{"compound": "tantalum", "space_group": "#227", "method": "WC", "remark": "doubtful: it includes the strain energy of another functional's geometry", "ΔE relative to Cccm [meV/atom]": 11.66}